Simulation summary

Q: What does HSE06 hybrid DFT give for YIrN2 (R-3m)?
A: The calculated band gap E$_g$ is 2.73 eV.